Relaxed structures from a DFT study of these cases:
- the reaction C2H5S* → C2H5* + S* at a full inhibitor layer of diethyl disulfide (bound by Et2S2 → 2 C2H5S*; 2.7 per nm²) on bare W(110)
- the reaction C2H5S* → C2H4 + SH* at a full inhibitor layer of diethyl disulfide (bound by Et2S2 → 2 C2H5S*; 2.7 per nm²) on bare W(110)

They can include metastable forms and reference structures, such as a clean host or a free molecule. Learned potentials proposed many of the starting structures, and made any amorphous part.

A slab (C16H40S8W84), relaxed in r2SCAN+rVV10 with the first 42 atoms held:
148
Lattice="12.9382 0 0 -5.9863 11.47 0 0 0 27.5" pbc="T T F"
W 3.862 0.273 6
W 11.586 0.819 6
W 6.373 1.365 6
W 1.159 1.912 6
W 8.883 2.458 6
W 3.669 3.004 6
W -1.545 3.55 6
W 6.179 4.096 6
W 0.965 4.643 6
W 8.69 5.189 6
W 3.476 5.735 6
W -1.738 6.281 6
W 5.986 6.827 6
W 0.772 7.374 6
W 8.497 7.92 6
W 3.283 8.466 6
W -1.931 9.012 6
W 5.793 9.558 6
W 0.579 10.104 6
W -4.635 10.651 6
W 3.09 11.197 6
W 0 0 8.235
W 7.724 0.546 8.235
W 2.51 1.092 8.235
W 10.235 1.639 8.235
W 5.021 2.185 8.235
W -0.193 2.731 8.235
W 7.531 3.277 8.235
W 2.317 3.823 8.235
W 10.042 4.37 8.235
W 4.828 4.916 8.235
W -0.386 5.462 8.235
W 7.338 6.008 8.235
W 2.124 6.554 8.235
W -3.09 7.101 8.235
W 4.635 7.647 8.235
W -0.579 8.193 8.235
W 7.145 8.739 8.235
W 1.931 9.285 8.235
W -3.283 9.832 8.235
W 4.441 10.378 8.235
W -0.772 10.924 8.235
W 1.154 1.934 10.423
W 8.706 5.184 10.446
W 3.276 8.464 10.418
W 3.861 0.285 10.465
W 11.586 0.818 10.464
W 6.361 1.357 10.509
W 8.885 2.458 10.465
W 3.673 3.003 10.459
W -1.54 3.556 10.465
W 6.178 4.088 10.489
W 0.966 4.641 10.472
W 3.485 5.726 10.474
W -1.752 6.294 10.469
W 6.002 6.833 10.454
W 0.767 7.372 10.469
W 8.481 7.916 10.476
W -1.93 9.02 10.518
W 5.788 9.548 10.494
W 0.575 10.096 10.464
W -4.638 10.629 10.483
W 3.083 11.194 10.473
W 0.014 0.024 12.594
W 2.493 1.131 12.609
W 10.219 1.624 12.62
W 4.821 4.937 12.641
W -0.355 5.429 12.617
W 7.377 5.988 12.623
W 4.574 7.639 12.596
W 1.922 9.235 12.611
W 7.777 0.566 12.666
W 5.051 2.243 12.733
W -0.196 2.678 12.661
W 7.526 3.277 12.697
W 2.339 3.82 12.672
W 10.064 4.361 12.66
W 2.135 6.581 12.66
W -3.064 7.062 12.723
W -0.608 8.167 12.717
W -3.343 9.78 12.667
W 4.455 10.377 12.677
W 7.123 8.715 12.79
W -0.786 10.915 12.751
S 1.234 5.143 14.431
S 6.006 6.904 14.364
S 0.978 10.516 14.39
S -2.538 11.383 14.391
S 11.059 3.037 14.474
S 6.162 10.253 14.526
S 6.426 2.419 14.762
S -1.693 7.225 14.764
H 5.618 4.556 15.55
H -0.145 0.786 15.718
H 3.315 2.515 15.741
H -3.055 8.924 15.82
H 10.587 1.119 15.861
H 9.261 2.287 15.851
H 3.387 6.612 15.855
H -1.343 9.34 15.868
H -4.973 10.936 15.915
C 10.339 2.175 15.973
C -2.059 8.536 16.031
H 3.394 10.384 15.993
C 6.907 11.2 15.974
C 6.064 3.699 16.053
H 8.079 4.458 16.128
H 0.904 6.782 16.121
C 3.716 0.443 16.175
C 1.418 5.819 16.16
H 8.236 6.758 16.202
C 6.135 7.246 16.203
H 7.889 8.477 16.157
C 1.268 10.643 16.223
H 4.798 0.545 16.272
H 1.914 1.635 16.329
H 2.525 8.891 16.316
H 7.261 0.245 16.43
C 2.993 1.743 16.444
H 5.463 8.092 16.362
H 3.372 4.966 16.491
C 2.873 5.937 16.542
C 7.565 7.529 16.586
C 2.569 9.953 16.564
H 5.316 3.249 16.711
H 5.723 6.365 16.694
H 0.408 10.179 16.711
C 7.326 4.052 16.81
H 0.855 5.137 16.802
H -2.623 11.087 16.794
C 10.871 2.787 17.25
H -0.981 2.679 17.315
H 7.748 3.166 17.292
H 10.635 3.853 17.297
C 6.293 10.858 17.314
H 5.225 11.076 17.336
C -1.937 7.946 17.422
H 3.205 2.077 17.465
H 7.129 4.79 17.593
H 2.974 6.325 17.561
H -2.616 7.1 17.551
H -0.923 7.586 17.612
H 6.43 9.806 17.564
H 2.781 10.059 17.632
H 7.673 7.573 17.675
H 10.43 2.299 18.125
H 6.769 11.454 18.099
H -2.179 8.693 18.185

A slab (C16H40S8W84), relaxed in r2SCAN+rVV10 with the first 42 atoms held:
148
Lattice="12.9382 0 0 -5.9863 11.47 0 0 0 27.5" pbc="T T F"
W 3.862 0.273 6
W 11.586 0.819 6
W 6.373 1.365 6
W 1.159 1.912 6
W 8.883 2.458 6
W 3.669 3.004 6
W -1.545 3.55 6
W 6.179 4.096 6
W 0.965 4.643 6
W 8.69 5.189 6
W 3.476 5.735 6
W -1.738 6.281 6
W 5.986 6.827 6
W 0.772 7.374 6
W 8.497 7.92 6
W 3.283 8.466 6
W -1.931 9.012 6
W 5.793 9.558 6
W 0.579 10.104 6
W -4.635 10.651 6
W 3.09 11.197 6
W 0 0 8.235
W 7.724 0.546 8.235
W 2.51 1.092 8.235
W 10.235 1.639 8.235
W 5.021 2.185 8.235
W -0.193 2.731 8.235
W 7.531 3.277 8.235
W 2.317 3.823 8.235
W 10.042 4.37 8.235
W 4.828 4.916 8.235
W -0.386 5.462 8.235
W 7.338 6.008 8.235
W 2.124 6.554 8.235
W -3.09 7.101 8.235
W 4.635 7.647 8.235
W -0.579 8.193 8.235
W 7.145 8.739 8.235
W 1.931 9.285 8.235
W -3.283 9.832 8.235
W 4.441 10.378 8.235
W -0.772 10.924 8.235
W 1.153 1.933 10.423
W 8.705 5.184 10.445
W 3.276 8.464 10.418
W 3.861 0.285 10.465
W 11.586 0.818 10.465
W 6.361 1.357 10.509
W 8.885 2.458 10.465
W 3.673 3.003 10.459
W -1.54 3.556 10.466
W 6.178 4.089 10.49
W 0.967 4.641 10.472
W 3.485 5.726 10.474
W -1.752 6.294 10.468
W 6.002 6.834 10.455
W 0.767 7.372 10.468
W 8.481 7.916 10.475
W -1.929 9.02 10.518
W 5.788 9.549 10.494
W 0.575 10.096 10.465
W -4.638 10.629 10.483
W 3.083 11.194 10.473
W 0.014 0.025 12.595
W 2.493 1.13 12.608
W 10.219 1.623 12.62
W 4.822 4.938 12.643
W -0.354 5.43 12.615
W 7.378 5.987 12.623
W 4.573 7.639 12.596
W 1.921 9.234 12.611
W 7.776 0.565 12.668
W 5.052 2.243 12.732
W -0.196 2.677 12.663
W 7.526 3.277 12.698
W 2.34 3.82 12.671
W 10.064 4.36 12.659
W 2.135 6.58 12.661
W -3.063 7.062 12.72
W -0.609 8.166 12.717
W -3.343 9.78 12.666
W 4.456 10.378 12.677
W 7.124 8.715 12.792
W -0.786 10.914 12.751
S 1.233 5.142 14.432
S 6.004 6.902 14.364
S 0.976 10.513 14.39
S -2.538 11.385 14.39
S 11.061 3.039 14.471
S 6.164 10.251 14.527
S 6.426 2.415 14.761
S -1.696 7.224 14.764
H 5.618 4.55 15.552
H -0.134 0.78 15.72
H 3.312 2.517 15.74
H 3.38 6.618 15.849
H -3.067 8.918 15.817
H 10.608 1.126 15.868
H 9.274 2.285 15.861
H -1.357 9.344 15.862
H -4.967 10.925 15.914
C 10.353 2.18 15.977
C -2.068 8.536 16.028
H 3.388 10.475 16.004
C 6.914 11.193 15.975
C 6.064 3.693 16.054
H 8.079 4.454 16.131
H 0.897 6.783 16.116
C 3.713 0.445 16.174
C 1.414 5.822 16.16
H 8.226 6.747 16.216
C 6.126 7.238 16.206
H 7.881 8.467 16.171
C 1.252 10.635 16.225
H 4.794 0.547 16.274
H 1.91 1.636 16.323
H 2.585 8.939 16.305
H 7.199 0.235 16.441
C 2.989 1.745 16.441
H 5.454 8.084 16.364
H 3.37 4.979 16.504
C 2.867 5.949 16.543
C 7.554 7.519 16.598
C 2.581 10 16.566
H 5.315 3.242 16.711
H 5.712 6.355 16.693
H 0.411 10.129 16.704
C 7.326 4.045 16.812
H 0.853 5.142 16.804
H -2.628 11.089 16.792
C 10.89 2.801 17.247
H -0.961 2.697 17.306
H 7.749 3.158 17.291
H 10.651 3.866 17.289
C 6.301 10.853 17.315
H 5.234 11.077 17.34
C -1.942 7.95 17.421
H 3.197 2.078 17.463
H 7.128 4.781 17.596
H 2.966 6.349 17.558
H -2.62 7.104 17.554
H -0.927 7.591 17.607
H 6.431 9.799 17.564
H 2.782 10.103 17.636
H 7.656 7.562 17.687
H 10.457 2.317 18.128
H 6.782 11.444 18.101
H -2.182 8.699 18.182

A slab (C14H36S8W84), relaxed in r2SCAN+rVV10 with the first 42 atoms held:
142
Lattice="12.9382 0 0 -5.9863 11.47 0 0 0 27.5" pbc="T T F"
W 3.862 0.273 6
W 11.586 0.819 6
W 6.373 1.365 6
W 1.159 1.912 6
W 8.883 2.458 6
W 3.669 3.004 6
W -1.545 3.55 6
W 6.179 4.096 6
W 0.965 4.643 6
W 8.69 5.189 6
W 3.476 5.735 6
W -1.738 6.281 6
W 5.986 6.827 6
W 0.772 7.374 6
W 8.497 7.92 6
W 3.283 8.466 6
W -1.931 9.012 6
W 5.793 9.558 6
W 0.579 10.104 6
W -4.635 10.651 6
W 3.09 11.197 6
W 0 0 8.235
W 7.724 0.546 8.235
W 2.51 1.092 8.235
W 10.235 1.639 8.235
W 5.021 2.185 8.235
W -0.193 2.731 8.235
W 7.531 3.277 8.235
W 2.317 3.823 8.235
W 10.042 4.37 8.235
W 4.828 4.916 8.235
W -0.386 5.462 8.235
W 7.338 6.008 8.235
W 2.124 6.554 8.235
W -3.09 7.101 8.235
W 4.635 7.647 8.235
W -0.579 8.193 8.235
W 7.145 8.739 8.235
W 1.931 9.285 8.235
W -3.283 9.832 8.235
W 4.441 10.378 8.235
W -0.772 10.924 8.235
W 3.672 2.989 10.44
W 8.695 5.183 10.438
W 3.276 8.463 10.44
W 3.861 0.278 10.471
W 11.59 0.825 10.462
W 6.363 1.353 10.498
W 1.159 1.935 10.453
W 8.889 2.466 10.465
W -1.532 3.563 10.493
W 6.178 4.088 10.483
W 0.975 4.636 10.479
W 3.48 5.718 10.464
W -1.754 6.274 10.458
W 5.997 6.84 10.458
W 0.769 7.36 10.497
W 8.474 7.915 10.461
W -1.922 9.022 10.486
W 5.788 9.554 10.49
W 0.586 10.101 10.467
W -4.636 10.638 10.473
W 3.086 11.188 10.474
W 0.02 0.044 12.578
W 7.783 0.591 12.629
W 2.517 1.118 12.643
W 10.21 1.628 12.65
W 4.797 4.923 12.6
W 7.352 5.997 12.63
W -3.116 7.074 12.65
W 4.621 7.628 12.605
W -0.631 8.168 12.612
W -3.323 9.768 12.643
W 5.027 2.233 12.695
W -0.224 2.706 12.68
W 7.492 3.296 12.714
W 2.332 3.812 12.662
W 10.009 4.342 12.675
W -0.404 5.482 12.732
W 2.142 6.583 12.707
W 1.953 9.242 12.717
W 4.458 10.378 12.673
W 7.147 8.745 12.794
W -0.774 10.897 12.784
H 1.899 7.912 14.011
S 1.332 5.026 14.448
S 6.134 7.063 14.393
S 1.042 10.691 14.414
S -2.569 11.21 14.411
S 10.894 3.018 14.521
S -1.557 6.716 14.523
S 6.135 10.318 14.516
S 6.236 2.576 14.778
H 5.422 4.796 15.374
H -0.715 8.778 15.487
H 0.829 0.183 15.655
H 12.176 0.913 15.726
H 8.976 2.488 15.846
H 0.359 7.398 15.804
C -0.676 7.742 15.826
C 5.508 3.848 15.907
C 6.735 11.454 15.887
H 8.329 8.256 16.041
H 3.425 11.125 16.006
C 10.02 2.636 16.134
H 4.499 3.496 16.13
H 8.359 6.509 16.183
C 6.38 7.361 16.217
C 1.301 10.877 16.236
H 2.935 9.466 16.335
C -2.573 10.978 16.259
H 7.045 0.452 16.44
H 5.855 8.295 16.417
H 10.425 1.698 16.517
C 7.853 7.409 16.542
H -1.759 10.285 16.468
H -3.519 10.483 16.487
H 2.808 1.543 16.647
H 9.866 4.721 16.648
C 2.728 10.51 16.578
H 4.55 1.269 16.736
H 5.858 6.544 16.713
H 0.574 10.225 16.724
H 7.345 4.386 16.907
C 3.576 0.834 16.965
C 10.218 3.788 17.095
C 6.365 3.971 17.152
C -1.335 7.547 17.175
H -2.382 7.856 17.153
H -1.665 3.913 17.345
C 6.533 10.878 17.271
H 7.133 9.979 17.426
H 5.486 10.622 17.45
H -1.297 6.5 17.479
H 6.525 2.99 17.61
H 8.007 7.489 17.623
H 2.905 10.669 17.646
H 5.893 4.614 17.9
H -0.82 8.14 17.937
H 12.818 0.143 18.024
H 3.499 0.699 18.048
H 9.661 3.618 18.021

A slab (C14H36S8W84), relaxed in r2SCAN+rVV10 with the first 42 atoms held:
142
Lattice="12.9382 0 0 -5.9863 11.47 0 0 0 27.5" pbc="T T F"
W 3.862 0.273 6
W 11.586 0.819 6
W 6.373 1.365 6
W 1.159 1.912 6
W 8.883 2.458 6
W 3.669 3.004 6
W -1.545 3.55 6
W 6.179 4.096 6
W 0.965 4.643 6
W 8.69 5.189 6
W 3.476 5.735 6
W -1.738 6.281 6
W 5.986 6.827 6
W 0.772 7.374 6
W 8.497 7.92 6
W 3.283 8.466 6
W -1.931 9.012 6
W 5.793 9.558 6
W 0.579 10.104 6
W -4.635 10.651 6
W 3.09 11.197 6
W 0 0 8.235
W 7.724 0.546 8.235
W 2.51 1.092 8.235
W 10.235 1.639 8.235
W 5.021 2.185 8.235
W -0.193 2.731 8.235
W 7.531 3.277 8.235
W 2.317 3.823 8.235
W 10.042 4.37 8.235
W 4.828 4.916 8.235
W -0.386 5.462 8.235
W 7.338 6.008 8.235
W 2.124 6.554 8.235
W -3.09 7.101 8.235
W 4.635 7.647 8.235
W -0.579 8.193 8.235
W 7.145 8.739 8.235
W 1.931 9.285 8.235
W -3.283 9.832 8.235
W 4.441 10.378 8.235
W -0.772 10.924 8.235
W 1.161 1.925 10.405
W 8.694 5.191 10.431
W 3.271 8.47 10.437
W 3.876 0.283 10.458
W 11.584 0.817 10.463
W 6.372 1.377 10.492
W 8.886 2.456 10.466
W 3.676 3.001 10.479
W -1.548 3.555 10.455
W 6.176 4.083 10.5
W 0.963 4.644 10.486
W 3.483 5.728 10.483
W -1.75 6.289 10.473
W 5.994 6.833 10.46
W 0.773 7.368 10.478
W 8.489 7.917 10.469
W -1.936 9.009 10.485
W 5.787 9.551 10.495
W 0.593 10.092 10.453
W -4.633 10.634 10.484
W 3.087 11.2 10.487
W 0.012 0.017 12.614
W 2.454 1.145 12.609
W -0.206 2.67 12.61
W 10.048 4.382 12.618
W 7.384 6.026 12.612
W 4.598 7.633 12.613
W -3.31 9.839 12.639
W -0.779 10.906 12.586
W 7.763 0.545 12.692
W 10.207 1.615 12.669
W 7.521 3.253 12.695
W 2.315 3.828 12.69
W 4.809 4.905 12.661
W -0.362 5.439 12.66
W 2.142 6.605 12.654
W -3.07 7.096 12.728
W -0.596 8.213 12.698
W 7.174 8.742 12.748
W 1.9 9.276 12.685
W 4.472 10.366 12.679
W 5.021 2.167 12.782
S 3.865 0.379 14.355
S 11.128 3.109 14.368
S 5.823 6.525 14.367
S 1.251 5.233 14.467
S 6.184 10.14 14.541
S 1.418 10.607 14.709
S 6.37 2.771 14.816
S -1.705 7.377 14.76
H 5.9 3.963 15.282
H 3.613 11.238 15.524
H -0.032 0.731 15.599
H -3.069 9.167 15.655
H -1.33 9.517 15.793
H 3.48 6.456 15.923
C -2.096 8.756 15.943
H 3.422 8.77 15.882
H -4.892 10.861 15.852
C 6.996 11.156 15.905
H 3.625 2.843 15.961
H 1.05 7.061 15.986
H 7.873 7.931 16.049
C 2.736 10.797 16.005
H 2.116 1.96 16.129
C 1.4 6.04 16.146
H 8.185 6.203 16.096
C 3.884 0.721 16.194
C 10.991 3.165 16.221
H 9.042 4.069 16.165
C 6.093 6.729 16.22
H 9.01 2.32 16.316
H 4.943 0.756 16.456
C 3.15 2.008 16.479
H -1.393 4.063 16.504
C 7.55 6.993 16.506
H 5.445 7.559 16.507
H 11.515 2.281 16.59
C 9.54 3.218 16.634
C 2.821 5.969 16.641
C 3.026 9.454 16.638
H 8.311 0.044 16.722
H 5.729 5.809 16.68
H -2.568 11.321 16.659
H 3.152 4.935 16.757
H 0.693 5.51 16.789
H 2.113 9.014 17.049
C 6.375 10.891 17.258
H 5.334 11.22 17.286
C -2.083 8.221 17.362
H 3.754 9.541 17.449
H -2.793 7.4 17.483
H 6.403 9.828 17.508
H 3.151 2.209 17.555
H 2.921 6.476 17.605
H 7.711 7.05 17.587
H -1.091 7.846 17.623
H 9.456 3.316 17.72
H 6.921 11.436 18.034
H -2.344 9.007 18.077
